## amorphous InGaZnO$_4$, Ga atom (bonded to 5 O; to 4 O without the defect; 3.37 Å from the defect) at interstitial H (charge -1; as a hydroxyl; nearest metals Zn at 2.4 Å, Zn at 2.4 Å, Zn at 2.5 Å, In at 2.7 Å and Ga at 2.8 Å)
LAK on r2SCAN geometries results
remark: such values missed their lab check; a learned potential made the glass; metals trap two of the electrons, and in HSE06 such forms are almost never as stable as charge +1; includes a lasting rearrangement of the glass
⁷¹Ga NMR quadrupolar coupling parameter C_Q: 21.2 MHz

## gaseous HfCl3Br⁻, doublet, anion of: bromotrichlorohafnium
ωB97X-D3(BJ) results
net atomic charge of hafnium in the Hirshfeld scheme: 0.33 e
net charge on each Cl atom from Hirshfeld population analysis: -0.33 e
net atomic charge of bromine in the Hirshfeld scheme: -0.34 e
Hirshfeld spin population on the Hf atom: 0.84
Hirshfeld spin population on each Cl atom: 0.04
Hirshfeld spin population on the Br atom: 0.04

## O diffusion along the Σ5(310)[001] symmetric tilt GB in bcc Mo
PBEsol results
remark: the same calculation in r2SCAN missed its lab check
ΔE$_{seg}$ (reference: most stable solute site in bulk Mo, negative = segregation favored): -2.22 eV

## gas-phase dissociation cod → C8H11 (SMILES [CH]1/C=C\CC/C=C\C1) + H, parent molecule: 1,5-cyclooctadiene
r2SCAN-D4//ωB97X-D3(BJ) results
remark: not checked against measurements
bond dissociation energy (BDE) at 0 K: 3.30 eV

## amorphous Ga$_2$O$_3$, Ga atom (bonded to 4 O; 1.94 Å from the defect) at an O vacancy (charge 0; the missing O was bonded to 3 Ga; nearest metals Ga at 1.6 Å, Ga at 1.6 Å, Ga at 1.9 Å, Ga at 3.4 Å and Ga at 3.5 Å)
r2SCAN results
remark: not checked against measurements; a learned potential made the glass; with the core hole its sign may differ
initial-state Ga 1s core-level binding energy shift relative to the Ga average in the defect-free film: 0.81 eV
Ga 1s BE shift (initial state only, same atom, defective minus pristine): 0.59 eV

## amorphous Si3N4 with 4.3 NH2 and 4.3 NH per nm², reaction [C5H7O2]* + Ru(tmm)(CO)3 → [C5H7O2]Ru(tmm)(CO)2* + CO (Ru(tmm)(CO)3 = tricarbonyl(trimethylenemethane)ruthenium) at a full inhibitor layer of acetylacetone (enol) (bound by Hacac + NH2* → C5H7O2* + NH3; 3.4 per nm²), 1.16 nm² cell
optB88-vdW//r2SCAN+rVV10 results
remark: not checked against measurements; its edge-sharing tetrahedra may be unusually reactive; one patch of a glass that a learned potential made; the slab has a lower form
reaction energy with the products still adsorbed, referenced to the separated reactants: 0.45 eV
ΔE$_{rxn}$ (separated reactants → separated products): 0.64 eV

## the gas-phase dissociative electron attachment e⁻ + GeMeEt → GeMe⁻ + C2H5
CCSD(T)//ωB97X-D3(BJ) results
remark: not checked against measurements
reaction threshold energy from thermochemistry at 0 K: 1.77 eV

## amorphous indium gallium zinc oxide with an atomic ratio of In:Ga:Zn = 1:1:2, O atom (bonded to 1 In, 2 Ga and 1 Zn; 2.87 Å from the defect) at interstitial H (charge -1; as a hydroxyl; nearest metals Ga at 2.5 Å, In at 2.7 Å, Ga at 2.8 Å, In at 3.0 Å and Zn at 3.1 Å)
r2SCAN results
remark: such values missed their lab check; a learned potential made the glass; the structure isn't a minimum in HSE06; metals trap two of the electrons, and in HSE06 such forms are almost never as stable as charge +1; includes a lasting rearrangement of the glass
¹⁷O quadrupolar coupling constant C_Q: 2.60 MHz
asymmetry parameter η of the electric field gradient tensor: 0.66

## polar Pca2₁ phase of Hf$_{0.5}$Zr$_{0.5}$O$_2$ with 12.5 cat.% La and F on 6.25% of anion sites, zero external stress, random alloy modelled by one Hf$_{14}$Zr$_{14}$La$_4$O$_{60}$F$_4$ SQS
r2SCAN+rVV10 results
average effective coordination number of O: 3.3
average bond length of O: 2.149 angstrom
average effective coordination number of F: 2.6
average bond length of F: 2.218 angstrom

## hydroxylated monoclinic HfO$_2$ ($\bar{1}$11) facet with 2.3 terminal OH and 2.3 μ-OH groups per nm², O atom (bonded to C and Si, and to Hf of the surface; one of 2 alike) of intact adsorbed Si(nPr)(OMe)3, adsorption density 0.76 nm⁻²
r2SCAN ΔSCF on r2SCAN+rVV10 geometries results
remark: not checked against measurements
core-level O 1s binding-energy shift (relative to O bonded to C and Si in gaseous Si(nPr)(OMe)3): -0.82 eV
initial-state part of the O 1s shift (relative to O bonded to C and Si in gaseous Si(nPr)(OMe)3): 0.80 eV
final-state (screening) part of the O 1s shift (relative to O bonded to C and Si in gaseous Si(nPr)(OMe)3): -1.62 eV

## Pd2 Si1 in P$\bar{6}$2m, no. 189, stoichiometric composition
PBEsol + transition-state theory with r2SCAN vibrations results
remark: the same calculation in r2SCAN missed its lab check on diffusion in compounds; the vibrations may not be converged with the k-points; the crystal distorts easily, so it may depend on the cell; may be far off, as the crystal is nearly unstable; a lower path may exist
log10 D$_c$ of whole formula units (D$_c$ in cm²/s, net transport along c, not tracer) at 100 °C: -31.0
log10 D$_c$ of whole formula units (D$_c$ in cm²/s, net transport along c, not tracer) at 300 °C: -21.4
log10 D$_c$ of whole formula units (D$_c$ in cm²/s, net transport along c, not tracer) at 400 °C: -18.8

## bare (0001)-oriented ruthenium surface, N atom (in C2H6NSi; bonded to 2 C and Si) of reacted SiH3(NMe2) (split into C2H6NSi (on Ru) and 3 × H (on Ru)), adsorption density 0.99 nm⁻²
PBEsol ΔSCF on r2SCAN+rVV10 geometries results
remark: its lab check passed, but had no case like this; other products may be lower
Fermi-referenced N 1s XPS binding energy calibrated to a single measured peak: 398.52 eV

## amorphous indium gallium zinc oxide with an atomic ratio of In:Ga:Zn = 10:1:1, O atom (bonded to 3 In and 1 Zn; 3.05 Å from the defect) at an O vacancy holding one H (charge -1; as H on metal; the missing O was bonded to 3 In; nearest metals Ga at 1.6 Å, In at 2.1 Å, In at 2.1 Å, In at 2.2 Å and In at 3.9 Å)
LAK on r2SCAN geometries results
remark: such values missed their lab check; a learned potential made the glass; it may ionize in a larger cell; metals trap two of the electrons, and in HSE06 such forms are almost never as stable as charge +1
¹⁷O quadrupolar coupling constant C_Q: 2.05 MHz

## Pd_4 cluster on hydroxylated α-Al$_2$O$_3$(0001) with 15.3 bridging OH groups per nm², lowest total energy among the structures sampled, no cluster-surface reaction
PBEsol results
remark: the same calculation in r2SCAN+rVV10 missed its lab check; may include a change of the surface itself; a much lower form may have been missed; a cluster changed between flat and heaped in this method; the flat form may be barely stable, or a saddle
binding energy per atom relative to isolated adatoms (positive = bound): 1.08 eV
detachment energy of one atom to an isolated adatom: 2.23 eV
energy per atom above the bulk-metal reference: 2.03 eV
E$_b$ = (E$_{slab}$ + n E$_{atom}$ − E$_{cluster}$/slab)/n: 2.41 eV
ΔE of fission into supported clusters of size 2 and 2: 3.75 eV

## second transition state in the aqueous cleavage of the Si-O bond of Si(OH)3-OZr(OH)3 (a cluster model of a silicate of Zr) by H3PO4, 3 further explicit waters, etchant at 1 mol/L, associative path; at this point: Si-O breaks
ωB97M-V/SMD//B3LYP-D4 results
Si–O(leaving group) Wiberg bond index: 0.19
IAO partial charge of the central Si: 1.91 e
q$_{IAO}$(leaving O): -0.81 e

## SF$_6$ on α-cristobalite SiO$_2$(101) with 4.9 single silanols per nm², associative (non-dissociative) adsorption at 0.61 nm⁻²
rev-vdW-DF2//r2SCAN+rVV10 results
remark: the same calculation in r2SCAN+rVV10 missed its lab check
ΔE$_{ads}$ (negative means binding): -0.21 eV

## clean InP(110) surface, surface P atom (bonded to 3 In; level with the surface's top heavy atom; one of 6 alike)
r2SCAN+rVV10 results
d$_{min}$(P–In): 2.51 angstrom
distance from P to its farthest bonded In neighbor: 2.57 angstrom

## the aqueous equilibrium [CeF2(H2O)6]²⁺ + F⁻ ⇌ [CeF3(H2O)5]⁺ + H2O
ωB97M-V/SMD//B3LYP-D4 with no outer waters results
remark: this method missed its lab check; the method's mean absolute error on like measurements is 8.1 log units
log₁₀ K$_{bind}$ (25 °C): 21.5
Δ$_r$G⦵(25 °C): -122.8 kJ/mol

## amorphous indium gallium zinc oxide with an atomic ratio of In:Ga:Zn = 2:1:2, Ga atom (with a share of the trapped electrons; neighbours O at 1.84, 1.85, 1.86 and 1.89 Å; nearest metal Ga at 2.96 Å; 2.4 Å from the defect) at an O vacancy (charge 0; the missing O was bonded to 1 In, 1 Ga and 1 Zn; nearest metals Zn at 1.7 Å, In at 1.8 Å, Ga at 2.4 Å, Zn at 2.9 Å and In at 3.2 Å)
r2SCAN results
remark: not checked against measurements; a learned potential made the glass; with the core hole its sign may differ
initial-state Ga 1s core-level binding energy shift relative to the Ga average in the defect-free film: 0.30 eV
Ga 1s BE shift (initial state only, same atom, defective minus pristine): 0.55 eV

## amorphous In-Ga-Zn oxide (In:Ga:Zn = 1:2:1), Zn atom (neighbours O at 1.89, 1.95 and 1.97 Å; nearest metal Ga at 2.85 Å; 1.75 Å from the defect) at an O vacancy (charge +1; the missing O was bonded to 2 Ga and 1 Zn; nearest metals Zn at 1.8 Å, Ga at 1.8 Å, Ga at 2.9 Å, Ga at 3.2 Å and Ga at 3.2 Å)
HSE06 on r2SCAN geometries results
remark: a learned potential made the glass; this form is never the stable one in HSE06
integrated s spin density within the atom's PAW sphere: 0.022 electrons
spin-up minus spin-down p occupancy of the atom's PAW sphere: 0.037 electrons
net spin of d character in the atom's projector augmented-wave sphere: 0.016 electrons

## SiGe:B (F-43m, N_B = 8.7×10²⁰ cm⁻³, 3.7% of Ge sites), neutral dopants arranged periodically in an ordered alloy, fixed undoped r2SCAN cell, without spin-orbit interaction
r2SCAN results
remark: not checked against measurements
energy of the L valley above the CBM (undoped): 0.421 eV
change in L-valley energy upon doping, measured from the conduction band edge: -0.020 eV

## bare W(110), reaction HfCp(NMe2)3 → Hf(C5H5)(NMe2)2* + NMe2* (HfCp(NMe2)3 = (cyclopentadienyl)tris(dimethylamido)hafnium) at a full inhibitor layer of bis(dimethylamino)dimethylsilane (bound by SiMe2(NMe2)2 → SiC4H12N* + C2H6N*; 1.3 per nm²), 1.48 nm² cell, gas at 10 Pa
transition-state theory on rev-vdW-DF2//r2SCAN+rVV10 results
remark: not checked against measurements; an unconfirmed saddle; the inhibitors move aside, over an unknown barrier; with estimated vibrations
log10 of the rate constant from the adsorbed state in s⁻¹ at 250 °C: -19.0

## Pca2₁ HfO$_2$ with 3.12% Ba on cation sites, compensated by vacancies on 1.56% of O sites, ε = -2% (biaxial), (111) film, Hf$_{31}$BaO$_{63}$ SQS supercell, uniform P reversal along the tetragonal-mediated path
PBEsol results
remark: not checked against measurements; the tetragonal structure is no minimum here, so the path may pass by others
polarization reversal barrier: 76.1 meV per formula unit
ΔE between final and initial polarization states, E$_{final}$ − E$_{initial}$, with dopants kept on their original sites: 65.4 meV per formula unit
half the switched polarization along c: 53.0 μC/cm²

## gaseous PtI2
PBE0-D3(BJ) results
remark: spin-orbit coupling is treated only roughly
molecular dipole moment: 0.00 D
highest occupied molecular orbital eigenvalue, ε$_{HOMO}$: -7.64 eV
calculated HOMO-LUMO energy gap: 2.73 eV
E$_{ZPVE}$: 3.0 kJ/mol
standard molar entropy S°_m(298 K): 319 J/(mol K)
harmonic vibrational frequency of the most intense IR band: 253 1/cm